## amorphous InGaZnO4 of low density (4.75 g/cm³), O atom (bonded to 1 In, 1 Ga and 1 Zn at 1.86 to 2.02 Å), defect-free, quenched sample 7
r2SCAN meta-GGA results
remark: such values missed their lab check; a learned potential made the glass
NQCC C_Q for ¹⁷O: 5.11 MHz
ηQ: 0.88